CsKPdCl$_{4}$ (space group Pmmm), -1.5% biaxial strain in the (001) plane; DFT-LDA; average volume per atom: 28.8 Å³/atom